First-principles data

HfTeH2 in P4/mmm, no. 123
functional: GGA-PBEsol
average DOS within approximately ±0.4 eV of the Fermi level: 0.370 states/eV per atom